First-principles data

When C14H12ClNO2S [P-1, triclinic] is calculated with r2SCAN+rVV10, the formation enthalpy is -0.16 eV atom⁻¹.
We ran r2SCAN meta-GGA on Np2Be4AlSi3 [P-4m2] and found that its formation enthalpy is -0.35 eV atom⁻¹.
We ran r2SCAN meta-GGA on GaZnYLa [F-43m, cubic] and found that its formation enthalpy is -0.50 eV atom⁻¹.
We ran r2SCAN meta-GGA on IrMgLiO4 [Imma, orthorhombic] and found that its formation enthalpy is -1.75 eV atom⁻¹.
When Ba3P [Cmcm] is calculated with r2SCAN+rVV10, the formation enthalpy is -0.75 eV atom⁻¹.
We ran r2SCAN meta-GGA on In2Pt3PdLa2 [P3m1, trigonal] and found that its formation enthalpy is -0.99 eV atom⁻¹.
We ran r2SCAN+rVV10 on C18H18ClNOS [P-1, triclinic] and found that its formation enthalpy is -0.07 eV atom⁻¹.
When Ti6CuSb2 [P-62m] is calculated with r2SCAN meta-GGA, the formation enthalpy is -0.40 eV atom⁻¹.